We ran GGA-PBEsol on Ca3Bi2 (space group P-3m1) and found that its density ρ is 5.29 g/cm³.